Relaxed structures from a DFT study of a free-standing (100) film of 8 cation layers cut from anatase (I41/amd) TiO2; 2×1 cell, with 2 × (O replaced by 2 Cl) on each face per 72 Å² cell

They can include metastable forms, forms that only their symmetry keeps from distorting, and reference structures, such as a clean host or a free molecule. Many lattices were held, and may come from another functional. Learned potentials proposed many of the starting structures, and made any amorphous part.

A film (8 Cl, 60 O and 32 Ti atoms), relaxed in r2SCAN+rVV10:
100
Lattice="7.5494 0 0 0 9.5298 0 0 0 32.3" pbc="T T F"
Cl 1.891 2.552 7.01
Cl 5.665 2.552 7.01
Cl 0.006 7.591 8.956
Cl 3.781 7.591 8.956
Ti 1.892 2.614 9.22
Ti 5.667 2.614 9.22
O 1.893 0.517 9.478
O 5.667 0.517 9.478
O 0.005 2.15 9.458
O 3.78 2.15 9.458
O 1.893 4.418 9.486
O 5.668 4.418 9.486
Ti 0.005 0.254 9.744
Ti 3.78 0.254 9.744
Ti 1.893 4.779 11.251
Ti 5.667 4.779 11.251
O 1.892 2.818 11.374
O 5.667 2.818 11.374
O 0.006 5.233 11.42
O 3.78 5.233 11.42
O 1.893 6.836 11.362
O 5.668 6.836 11.362
O 0.005 9.188 11.432
O 3.78 9.188 11.432
Ti 0.005 7.156 11.547
Ti 3.78 7.156 11.547
Ti 1.893 2.451 13.177
Ti 5.667 2.451 13.177
O 1.892 0.436 13.31
O 5.667 0.436 13.31
O 0.005 2.021 13.297
O 3.78 2.021 13.297
O 1.893 4.405 13.283
O 5.668 4.405 13.282
O 0.005 7.583 13.324
O 3.78 7.583 13.324
Ti 0.005 0.072 13.427
Ti 3.779 0.072 13.427
Ti 1.892 4.796 15.104
Ti 5.667 4.796 15.104
O 1.892 2.818 15.179
O 5.667 2.818 15.179
O 0.005 5.203 15.199
O 3.78 5.203 15.199
O 1.892 6.787 15.203
O 5.667 6.787 15.203
O 0.005 9.167 15.229
O 3.779 9.167 15.229
Ti 0.005 7.176 15.306
Ti 3.78 7.176 15.306
Ti 1.893 2.411 16.994
Ti 5.668 2.411 16.994
O 1.892 0.438 17.102
O 5.667 0.438 17.102
O 0.005 2.022 17.096
O 3.78 2.022 17.096
O 1.893 4.402 17.071
O 5.667 4.402 17.071
O 0.005 7.583 17.121
O 3.78 7.583 17.121
Ti 0.005 0.031 17.197
Ti 3.779 0.031 17.196
Ti 1.892 4.836 18.874
Ti 5.667 4.836 18.874
O 1.892 2.817 18.976
O 5.667 2.817 18.976
O 0.005 5.2 18.99
O 3.78 5.2 18.99
O 1.892 6.785 19.002
O 5.667 6.785 19.002
O 0.005 9.17 19.018
O 3.78 9.17 19.018
Ti 0.005 7.216 19.123
Ti 3.78 7.216 19.123
Ti 1.893 2.39 20.753
Ti 5.667 2.39 20.753
O 1.892 0.468 20.88
O 5.667 0.468 20.88
O 0.005 2.071 20.938
O 3.779 2.071 20.938
O 1.893 4.422 20.868
O 5.667 4.422 20.868
O 0.004 7.582 20.926
O 3.779 7.582 20.926
Ti 0.005 0.014 21.049
Ti 3.779 0.014 21.049
Ti 1.893 5.018 22.556
Ti 5.667 5.018 22.556
O 0.004 5.281 22.822
O 3.779 5.281 22.822
O 1.892 6.914 22.842
O 5.666 6.914 22.842
O 0.004 9.182 22.814
O 3.779 9.182 22.814
Ti 0.004 7.378 23.08
Ti 3.779 7.378 23.08
Cl 1.891 2.825 23.344
Cl 5.665 2.825 23.344
Cl 0.004 7.316 25.29
Cl 3.778 7.316 25.29

A film (8 Cl, 60 O and 32 Ti atoms), relaxed in r2SCAN+rVV10:
100
Lattice="7.5494 0 0 0 9.5298 0 0 0 32.3" pbc="T T F"
Cl 5.683 2.208 7.006
Cl 1.85 2.524 7.037
Cl 5.668 4.737 9.015
Cl 7.536 7.533 8.989
Ti 5.602 2.329 9.22
Ti 1.9 2.575 9.251
O 1.893 0.421 9.433
O 3.767 2.087 9.428
O 5.661 0.438 9.517
O 0.004 2.068 9.506
O 1.873 4.38 9.493
O 3.795 7.762 9.586
Ti 3.743 0.027 9.762
Ti 0.072 0.193 9.763
O 5.639 2.906 11.313
Ti 1.898 4.769 11.254
O 1.914 2.794 11.375
Ti 5.639 4.812 11.445
O 3.78 5.233 11.381
O 7.545 5.213 11.43
O 1.88 6.808 11.392
Ti 3.771 7.215 11.354
O 5.673 6.832 11.451
O 0.052 9.165 11.459
O 3.724 9.275 11.51
Ti 0.015 7.134 11.581
Ti 1.901 2.446 13.181
Ti 5.649 2.422 13.17
O 5.668 0.451 13.311
O 3.787 2.045 13.294
O 7.544 2.024 13.252
O 1.892 4.399 13.281
O 5.658 4.417 13.286
O 3.771 7.632 13.342
Ti 0.013 0.072 13.449
O 1.885 0.451 13.391
O 0.013 7.585 13.357
Ti 3.772 0.035 13.463
Ti 1.891 4.787 15.106
O 1.878 2.816 15.181
O 5.678 2.814 15.159
Ti 5.662 4.797 15.178
O 0 5.195 15.199
O 3.78 5.196 15.183
O 1.889 6.778 15.223
O 5.666 6.773 15.228
Ti 3.775 7.183 15.236
Ti 0.007 7.172 15.319
O 3.8 9.179 15.268
O 7.53 9.166 15.251
Ti 1.897 2.399 16.996
Ti 5.66 2.381 16.99
O 1.891 0.428 17.119
O 5.665 0.431 17.135
O 0.003 2.011 17.093
O 3.778 2.018 17.08
O 1.896 4.393 17.074
O 5.659 4.386 17.071
O 0.007 7.575 17.136
O 3.774 7.581 17.126
Ti 0.006 0.025 17.215
Ti 3.774 9.526 17.214
Ti 1.89 4.818 18.878
Ti 5.664 4.821 18.899
O 1.892 2.801 18.976
O 5.665 2.799 18.97
O 0.001 5.182 18.988
O 3.78 5.182 18.991
O 1.89 6.766 19.015
O 5.666 6.765 19.012
O 0.007 9.154 19.035
O 3.775 9.157 19.038
Ti 0.005 7.202 19.131
Ti 3.776 7.204 19.105
Ti 5.664 2.361 20.749
Ti 1.894 2.367 20.755
O 1.892 0.446 20.902
O 5.666 0.444 20.896
O 0.004 2.047 20.934
O 3.779 2.05 20.933
O 1.888 4.398 20.871
O 5.669 4.397 20.867
O 0.003 7.561 20.936
O 3.779 7.563 20.93
Ti 0.005 9.523 21.067
Ti 3.778 9.511 21.063
Ti 1.891 4.989 22.56
Ti 5.666 4.989 22.562
O 0.003 5.249 22.829
O 3.779 5.247 22.82
O 1.89 6.883 22.843
O 5.667 6.882 22.845
O 0.003 9.156 22.831
O 3.78 9.154 22.832
Ti 0.004 7.35 23.085
Ti 3.778 7.35 23.077
Cl 1.892 2.793 23.342
Cl 5.665 2.793 23.34
Cl 0.006 7.279 25.294
Cl 3.778 7.267 25.288

A film (8 Cl, 60 O and 32 Ti atoms), relaxed in r2SCAN+rVV10:
100
Lattice="7.5494 0 0 0 9.5298 0 0 0 32.2" pbc="T T F"
Cl 0.003 9.364 6.984
Cl 3.776 9.364 6.984
Cl 1.889 4.354 8.92
Cl 5.664 4.354 8.92
Ti 0.002 9.302 9.197
Ti 3.776 9.302 9.197
O 1.889 0.249 9.43
O 5.664 0.249 9.43
O 0.002 1.892 9.422
O 3.776 1.892 9.422
O 0.002 7.508 9.464
O 3.776 7.508 9.464
Ti 1.889 2.14 9.691
Ti 5.664 2.14 9.691
Ti 0.002 7.174 11.245
Ti 3.777 7.174 11.245
O 0.002 5.098 11.314
O 3.776 5.098 11.314
O 0.002 9.119 11.342
O 3.777 9.119 11.342
O 1.889 2.743 11.38
O 5.664 2.743 11.38
O 1.889 6.703 11.39
O 5.664 6.703 11.39
Ti 1.889 4.791 11.469
Ti 5.664 4.791 11.469
Ti 0.001 9.457 13.174
Ti 3.776 9.457 13.174
O 1.889 0.382 13.259
O 5.664 0.382 13.26
O 0.002 1.973 13.263
O 3.776 1.973 13.263
Ti 1.89 2.313 13.344
Ti 5.664 2.313 13.344
O 1.889 4.354 13.262
O 5.663 4.354 13.262
O 0.001 7.537 13.256
O 3.776 7.537 13.256
O 0 5.163 15.143
O 3.775 5.163 15.143
Ti 0.001 7.198 15.144
Ti 3.775 7.198 15.144
O 1.888 2.778 15.165
O 5.663 2.778 15.165
Ti 1.886 4.81 15.167
Ti 5.661 4.81 15.167
O 1.888 6.751 15.158
O 5.662 6.751 15.158
O 0.001 9.13 15.151
O 3.776 9.13 15.151
O 1.888 0.397 17.042
O 5.663 0.397 17.042
Ti 1.89 2.338 17.033
Ti 5.665 2.338 17.033
O 1.888 4.37 17.035
O 5.663 4.37 17.035
O 0 7.547 17.048
O 3.775 7.547 17.048
O 0.001 1.985 17.058
O 3.776 1.985 17.058
Ti 0.001 9.479 17.056
Ti 3.775 9.479 17.056
O 1.888 2.793 18.938
O 5.662 2.793 18.938
Ti 1.886 4.834 18.857
Ti 5.661 4.834 18.857
O 0 5.174 18.938
O 3.775 5.174 18.938
O 1.887 6.765 18.941
O 5.662 6.765 18.941
O 0.001 9.141 18.944
O 3.775 9.141 18.944
Ti 0 7.22 19.027
Ti 3.775 7.22 19.027
Ti 1.889 2.357 20.731
Ti 5.664 2.357 20.731
O 1.888 0.445 20.81
O 5.662 0.445 20.81
O 1.888 4.405 20.82
O 5.662 4.405 20.82
O 0 2.05 20.887
O 3.775 2.05 20.887
O 0 7.559 20.857
O 3.774 7.559 20.857
Ti 0 9.504 20.955
Ti 3.775 9.504 20.955
Ti 1.888 5.008 22.509
Ti 5.662 5.008 22.509
O 0 9.17 22.736
O 3.775 9.17 22.736
O 0 5.257 22.779
O 3.775 5.257 22.779
O 1.887 6.899 22.77
O 5.662 6.899 22.77
Ti 0 7.376 23.003
Ti 3.774 7.376 23.003
Cl 1.887 2.794 23.281
Cl 5.662 2.794 23.281
Cl -0.001 7.315 25.216
Cl 3.774 7.315 25.216
